| Compound | Space group | Case | Theory | Result |
|---|---|---|---|---|
| Ga<sub>9</sub>Al<sub>7</sub>O<sub>24</sub> | R3 | - | r2SCAN | density 5.46 g/cm³; energy above competing phases 16 meV/atom; cohesive energy 5.58 eV/atom |
| Y<sub>4</sub>O<sub>4</sub>TeF<sub>2</sub> | I4/mmm | - | r2SCAN | volume 16.0 Å³/atom |
| Cu<sub>16</sub>Se<sub>3</sub>S<sub>5</sub> | P1 | - | PET-MAD corrected by r2SCAN, by classical dynamics | activation energy of Cu's diffusion in the perfect crystal, in dynamics under a potential corrected by DFT 0.18 eV; log tracer diffusion coefficient of Cu (or its upper limit) at 600 K in the perfect crystal -4.97 log₁₀ of cm²/s |
| YHfIr<sub>2</sub> | Fm-3m | (110) surface | r2SCAN | surface energy 1.19 J/m2 |